Compound  Case  Functional  Remark  Peak cross-section of the O K-edge absorption (1st of 3 peaks) [Mb]  Peak cross-section of the O K-edge absorption (2nd of 3 peaks) [Mb]  Peak cross-section of the O K-edge absorption (3rd of 3 peaks) [Mb]
amorphous InGaZnO₄  O atom (neighbours Ga at 1.80 Å (which has 4 O), Zn at 1.93 Å (4 O), In at 2.09 Å (5 O)), quench 1, defect-free, rearranged to lower energy, 1 eV broadening, energies calibrated to expt. ZnO peak  r2SCAN with a full core hole  not checked against measurements; a learned potential made the glass  0.85  1.01  0.37